4H-SiC, Pt_i, 4H phase, neutral defects at a density of 1×10^20 cm^-3, orientationally averaged / HSE06 (partly with r2SCAN force constants) + T-matrix and Boltzmann transport (remark: the same calculation in r2SCAN missed its lab check; from a small supercell, whose images affect the defect strongly) / lattice contribution to thermal conductivity at 300 K including boundary scattering with L_b = 20 nm: 22.3 W/(m·K) / lattice contribution to thermal conductivity at 300 K including boundary scattering with L_b = 100 nm: 40.9 W/(m·K) / lattice contribution to thermal conductivity at 300 K including boundary scattering with L_b = 1000 nm: 56.7 W/(m·K)